Computed values

We ran HSE06+D3(BJ)//r2SCAN+rVV10 on a single Ga adatom on monolayer h-BN (remark: the same calculation in r2SCAN+rVV10 missed its lab check on metal adatoms) and found that its energy change on adsorbing an isolated atom on the surface (negative if bound) is -0.399 eV.
We ran DFT (PBEsol) on an isolated Sb adatom on a 1T-PtSe₂ monolayer (remark: not checked against measurements) and found that its energy change on adsorbing an isolated atom on the surface (negative if bound) is -1.512 eV.
We ran r2SCAN+rVV10 on a single Cl adatom on the Mo(211) surface (remark: not checked against measurements; the slab's magnetism may be an artefact) and found that its energy change on adsorbing an isolated atom on the surface (negative if bound) is -4.871 eV.
We ran DFT (PBEsol) on a single Al adatom on Cu(111) under 3% of biaxial compression (remark: the same calculation in r2SCAN+rVV10 missed its lab check on metal adatoms) and found that its energy change on adsorbing an isolated atom on the surface (negative if bound) is -3.240 eV.
We ran r2SCAN+rVV10 on a single O adatom on the Pt(100) surface (remark: not checked against measurements) and found that its energy change on adsorbing an isolated atom on the surface (negative if bound) is -4.268 eV.
When a single Ga adatom on Zn(0001) is calculated with r2SCAN+rVV10 (remark: this method missed its lab check on metal adatoms), the energy change on adsorbing an isolated atom on the surface (negative if bound) is -2.001 eV.
We ran DFT (PBEsol) on a single Mg adatom on bare AlN(10-10) (remark: the same calculation in r2SCAN+rVV10 missed its lab check on metal adatoms) and found that its energy change on adsorbing an isolated atom on the surface (negative if bound) is -1.438 eV.
When a single Ti_ad on Si(111) with all top-layer Si atoms singly F-terminated is calculated with r2SCAN+rVV10 (remark: this method missed its lab check on metal adatoms; the adatom is metastable, as it's lower once it enters or rearranges the surface; an idealized termination), the energy change on adsorbing an isolated atom on the surface (negative if bound) is -2.709 eV.
We ran RPBE on a single Ge adatom on bare CoSi2(111), ending in a Si-Co-Si trilayer (remark: not checked against measurements) and found that its energy change on adsorbing an isolated atom on the surface (negative if bound) is -4.108 eV.
We ran RPBE on a single Au adatom on uncoated TaC(100) (remark: the same calculation in r2SCAN+rVV10 missed its lab check on metal adatoms) and found that its energy change on adsorbing an isolated atom on the surface (negative if bound) is -2.127 eV.
We ran DFT (PBEsol) on the Au monomer on monolayer MoSe₂ (remark: the same calculation in r2SCAN+rVV10 missed its lab check on metal adatoms) and found that its energy change on adsorbing an isolated atom on the surface (negative if bound) is -1.106 eV.
When a single Ta atom adsorbed on the W(110) surface at a biaxial tensile strain of 1.5% is calculated with RPBE (remark: the same calculation in r2SCAN+rVV10 missed its lab check on metal adatoms), the energy change on adsorbing an isolated atom on the surface (negative if bound) is -6.863 eV.
We ran DFT (PBEsol) on a single Mg adatom on the Pd(100) surface (remark: the same calculation in r2SCAN+rVV10 missed its lab check on metal adatoms) and found that its energy change on adsorbing an isolated atom on the surface (negative if bound) is -3.363 eV.
When an isolated Rh adatom on the fully condensed, siloxane-capped α-quartz SiO₂(0001) surface is calculated with rev-vdW-DF2 (remark: the same calculation in r2SCAN+rVV10 missed its lab check on metal adatoms; the adatom is metastable, as it's lower once it enters or rearranges the surface; functionals disagree on its spin), the energy change on adsorbing an isolated atom on the surface (negative if bound) is -0.491 eV.
We ran HSE06+D3(BJ)//r2SCAN+rVV10 on a single Cl atom adsorbed on the pristine β-Si₃N₄(0001) surface (remark: not checked against measurements; the adatom is metastable, as it's lower once it enters or rearranges the surface; the surface is metastable, as it has a lower form) and found that its energy change on adsorbing an isolated atom on the surface (negative if bound) is -3.167 eV.
When one Cr adatom on a bare (010)-oriented NiSi surface (Pnma cell with its shortest axis along b) is calculated with r2SCAN+rVV10 (remark: this method missed its lab check on metal adatoms; the adatom is metastable, as it's lower once it enters or rearranges the surface; the thin slab distorts; the surface is metastable, as it has a lower form), the energy change on adsorbing an isolated atom on the surface (negative if bound) is -3.715 eV.